First-principles data

According to DFT (PBEsol), a (110) slab of orthorhombic PtTa (#63) (5.4-Å-thick slab) has a work function of 4.26 eV.
According to r2SCAN meta-GGA, a (110) slab of tetragonal InFeHf2 (#123) (10.7-Å-thick slab) has a work function of 4.19 eV.
According to vdW-DF2, silicon-site tin (Sn(Si)) (site 2 of 2) in monoclinic Y2Mg3Si3N8 (#6) (1 of 6 replaced) (remark: doubtful: it includes the strain energy of another functional's geometry) has a substitution energy of 3.45 eV.
According to DFT (PBEsol), nitrogen-site oxygen (O(N)) in fluorite-type UN2 (1 of 32 replaced) has a lattice constant a of 5.227 Å, a mean distance from the doped site to its 4 nearest neighbours of 2.302 Å and a change in volume per atom of 0.135 %.
According to r2SCAN meta-GGA, a (100) slab of tetragonal AgDyTe2 (#113) (3.5-Å-thick slab) has a net moment of 1.23 μB per atom.
At the r2SCAN meta-GGA level, Ag substituting for Rh (site 1 of 2) in Rh3Ni2CuAl6 (C2/m) (1 in 9) shows a density of states within about 0.4 eV of the Fermi level of 0.411 states/eV per atom.
According to DFT (PBEsol), a neutral Al interstitial in LaInAl (P31m) (27-atom cell) (remark: doubtful: the cells may differ in a second way, such as a distortion that only some of them made, so their differences needn't come from the stated change) has a density of states within about 0.4 eV of the Fermi level of 0.513 states/eV per atom.
At the DFT (PBEsol) level, a (100) film of MoFePtNi (about 7 Å thick, with Cr for the outermost Fe) shows a density of states within about 0.2 eV of the Fermi level of 1.053 states/eV per atom, a spin polarisation near the Fermi level of -0.27 % and a largest spin moment on one atom of 3.078 μB.